Q: What does ωB97M-V//r2SCAN+rVV10 give for tricarbonyl(1,3-cyclohexadiene)ruthenium adsorbed on a full inhibitor layer of butylphosphonic acid (bound by BuPO3H2 + OH* → PC4H10O3* + H2O; 3.4 per nm²) on non-crystalline SiO$_2$ with 4.1 surface OH groups per square nanometer (supercell area of 1.45 nm²) (remark: not checked against measurements; one patch of a glass that a learned potential made; the slab has a lower form)?
A: The molecular adsorption energy, E(surface + molecule) − E(surface) − E(molecule) is -0.83 eV.